DFT results

RbSb2Se4 (P-1), S substituting for Se (site 3 of 4), 1 in 24 by rev-vdW-DF2 → energy of substitution -0.25 eV
(001) monoclinic Tl2RuCl2Br4 surface (C2/m), 17.5 Å film by PET-OMat-S (machine-learned potential) → surface energy 0.04 J m-2
(110) monoclinic HfV2O6 surface (C2/m), 12.9 Å film by HISS → theoretical VBM–CBM gap 3.99 eV
Sn2Pt2S5Se3 (P3m1), neutral Se-on-Pt antisite (next to 6 S), 36-atom cell by r2SCANh → theoretical largest gap near EF 0.985 eV, theoretical energy separation between the highest filled and lowest empty states 0.985 eV